DFT results

Task: estimate the HSE06 hybrid DFT result for a Ga-site vacancy adjacent to a S-on-N substitution in GaN (charge 0, spin 1, about C1 symmetry, nucleus: Ga with 4 N at 1.92 to 1.95 Å, 1.94 Å from the atom with the most spin) (remark: the isotropic part lacks core polarization).
Answer: isotropic ⁶⁹Ga hyperfine coupling a -48.0 MHz and axial ⁶⁹Ga hyperfine coupling b (A∥ = a + 2b) 1.60 MHz